Calculated properties

## gaseous Zr(MeCp)2Me(OMe)⁻, doublet, anion of: methoxo(methyl)bis(methylcyclopentadienyl)zirconium
ωB97X-D3(BJ) results
remark: the ion is at best metastable
ZPE: 8.140 eV

## gaseous HfCl3(NSi2H6)⁺, doublet, cation of: trichloro(disilylamido)hafnium
ωB97X-D3(BJ) results
ZPE: 1.614 eV

## gaseous SiH(OEt)2⁻, singlet, anion of: diethoxohydridosilicon
ωB97X-D3(BJ) results
ZPE: 4.046 eV

## gaseous Zn(GeH3)Cl⁺, doublet, cation of: chloro(germyl)zinc
ωB97X-D3(BJ) results
ZPE: 0.633 eV
lowest harmonic vibrational wavenumber: 41 1/cm
highest harmonic frequency: 2262 1/cm

## gaseous IrCl3⁻, doublet, anion of: iridium trichloride
ωB97X-D3(BJ) results
remark: a ground state's spin is unsure
ZPE: 0.085 eV

## gaseous PtF⁺, triplet, cation of: platinum monofluoride
ωB97X-D3(BJ) results
remark: a ground state's spin is unsure
ZPE: 0.043 eV
harmonic wavenumber (ωe): 700 1/cm

## gaseous SnClBr2, name: dibromochlorotin
ωB97X-D3(BJ) results
ZPE: 0.072 eV

## gaseous Ir(OMe)2⁺, singlet, cation of: dimethoxoiridium
ωB97X-D3(BJ) results
ZPE: 2.313 eV

## gaseous Co(NMe2), name: (dimethylamido)cobalt
ωB97X-D3(BJ) results
remark: a ground state's spin is unsure
ZPE: 2.210 eV

## gaseous GaMe(NHtBu)⁻, singlet, anion of: (tert-butylamido)(methyl)gallium
ωB97X-D3(BJ) results
ZPE: 4.657 eV

## gaseous Si(SiH3)F2⁻, singlet, anion of: difluoro(silyl)silicon
ωB97X-D3(BJ) results
ZPE: 0.773 eV
lowest harmonic vibrational wavenumber: 95 1/cm
highest harmonic frequency: 2104 1/cm

## gaseous CoOF⁺, quartet, cation of: fluorooxocobalt
ωB97X-D3(BJ) results
remark: a ground state's spin is unsure
ZPE: 0.103 eV